Calculated properties

r²SCAN run on SrFe2F7 [C2] finished: maximum local spin moment = 4.170 Bohr magnetons